Computed values

[PBEsol] L12 Pd3Fe (space group Pm-3m): cell parameter a = 3.825 Å, ρ_calc = 11.13 g/cm^3, mean NN distance = 2.705 Å, shortest Fe nearest-neighbour distance = 2.705 Å, maximum distance from Fe to its first-shell neighbors = 2.705 Å; vs measured: a = 3.851 Å (cP4, L1_2 type)